{"compound": "monoclinic KMnO2", "space_group": "P21/m", "method": "r²SCAN+U", "calculated energy band gap [eV]": 2.6}
{"compound": "hexagonal KCdAs", "space_group": "P63/mmc", "method": "DD-RSH-CAM with spin-orbit coupling", "calculated excess of the smallest direct bandgap over the fundamental bandgap at the DD-RSH-CAM level [eV]": 0.00}
{"compound": "hexagonal YbPt2", "space_group": "P6/mmm", "method": "r²SCAN", "largest atom-resolved magnetic moment [μB]": 0.30, "net magnetization [T]": 0.05, "Fermi-level spin polarization magnitude [%]": 84, "E(lowest non-FM order) − E(FM) [meV per magnetic atom]": 0.0}
{"compound": "rhombohedral potassium chromite (KCrO2)", "space_group": "R3m", "method": "PBE", "total magnetic moment per atom [μB per atom]": 0.0}
{"compound": "cubic LiCu3HfS4", "space_group": "P-43m", "method": "r²SCAN", "ion-clamped dielectric constant (r²SCAN)": 5.77}
{"compound": "orthorhombic MoRuAs2", "space_group": "Pmn21", "method": "r²SCAN", "B0 [GPa]": 179}
{"compound": "cubic Ac2NiMnO6", "space_group": "Fm-3m", "system": "transition: Curie", "method": "r²SCAN+U fit to orders, Monte Carlo", "Curie point from a fit to magnetic orderings [K]": 347}
{"compound": "orthorhombic AgFeOF2", "space_group": "Imma", "method": "r²SCAN", "D_calc [g/cc]": 6.10, "ΔE vs. competing phases [meV atom⁻¹]": 43, "crystal binding energy relative to isolated atoms [eV atom⁻¹]": 4.12}